Calculated properties

formula & space group & functional & net spin moment [Bohr magnetons per atom] \\
\hline
ZnAlAsSe & R3m & r2SCAN meta-GGA & 0.00 \\
CsAu2Zn2 & No. 139 & r2SCAN meta-GGA & 0.00 \\
In2Sb2Te5 & No. 164 & r2SCAN+rVV10 & 0.00 \\
SnGeSbP & P4mm & rev-vdW-DF2 & 0.00 \\
Bi2Se2S & R-3m & r2SCAN meta-GGA & 0.00 \\
ThH2S & No. 59 & r2SCAN meta-GGA & 0.00 \\
Sc2GaS4 & No. 12 & r2SCAN meta-GGA & 0.00 \\
Rb2ZnBr4 & No. 11 & r2SCAN+rVV10 & 0.00 \\
Fe9Al3S16 & P-4m2 & r2SCAN meta-GGA & 0.00 \\
Ag2CdSnO4 & No. 12 & r2SCAN meta-GGA & 0.00 \\
MgGe2B12 & No. 62 & r2SCAN+rVV10 & 0.00 \\
Pt8AsS15 & No. 10 & r2SCAN meta-GGA & 0.00 \\
Ba2CaBi2 & No. 122 & r2SCAN+rVV10 & 0.00 \\
CuPdPt2O7 & No. 65 & r2SCAN+U & 0.00 \\
Ta3Mo5C4N4 & No. 25 & r2SCAN meta-GGA & 0.00 \\
ZrRuSi2 & No. 63 & r2SCAN meta-GGA & 0.00 \\